Computed values

PtTaTe5 (space group Cmcm), (0 1 0) slab, Te-terminated, with 2 Te beneath; r2SCAN+rVV10; energy per unit area to cleave the crystal 22.2 meV/Å²; directionally averaged tensile surface stress 0.1 N/m
TiOCl (titanium(III) oxychloride) (space group Pmmn), (0 0 1) slab, Cl-terminated, with Ti beneath; r2SCAN+U+rVV10; energy per unit area to cleave the crystal 14.9 meV/Å²; directionally averaged tensile surface stress 0.0 N/m
Zn2P2Se6 (zinc phosphorus triselenide) (space group R-3), (0001) slab, terminated by 3 Se, with P beneath; r2SCAN+rVV10; energy per unit area to cleave the crystal 18.3 meV/Å²; directionally averaged tensile surface stress 0.0 N/m
1T-titanium ditelluride, (0001) slab, Te-terminated, with Ti beneath; r2SCAN+rVV10; energy per unit area to cleave the crystal 23.4 meV/Å²; directionally averaged tensile surface stress 0.2 N/m
B2S3 (space group P21/c), (102) surface, ending in B2S3 over B2S3; r2SCAN+rVV10; energy per unit area to cleave the crystal 16.1 meV/Å²; directionally averaged tensile surface stress -0.1 N/m
GeSiTe3 (space group P-31m), (0001) slab, terminated by 3 Te, with Si beneath; r2SCAN+rVV10; energy per unit area to cleave the crystal 21.5 meV/Å²; directionally averaged tensile surface stress 0.1 N/m
kermesite (antimony oxysulfide) (space group P-1), (1 0 -1) slab, S-terminated, with S and 2 Sb beneath; r2SCAN+rVV10; energy per unit area to cleave the crystal 25.7 meV/Å²; directionally averaged tensile surface stress -0.1 N/m
ordered GeSe0.25S0.75 (space group P-1), (0 0 1) slab, terminated by 2 Ge, with SeS beneath; r2SCAN+rVV10; energy per unit area to cleave the crystal 31.4 meV/Å²; directionally averaged tensile surface stress 0.0 N/m
GaSiSe (space group R-3m), (0001) slab, Se-terminated, with Ga beneath; r2SCAN+rVV10; energy per unit area to cleave the crystal 16.5 meV/Å²; directionally averaged tensile surface stress 0.1 N/m
InGeSe3 (space group P-31m), (0001) surface, ending in 3 Se over Ge; r2SCAN+rVV10; energy per unit area to cleave the crystal 17.6 meV/Å²; directionally averaged tensile surface stress 0.0 N/m
Sr2N (strontium subnitride) (space group R-3m), (0001) slab, Sr-terminated, with N beneath; r2SCAN+rVV10; energy per unit area to cleave the crystal 57.7 meV/Å²; directionally averaged tensile surface stress -0.2 N/m
C (carbon) (space group R-3m), (0001) slab, C-terminated, with C beneath; r2SCAN+rVV10; energy per unit area to cleave the crystal 25.4 meV/Å²; directionally averaged tensile surface stress 0.0 N/m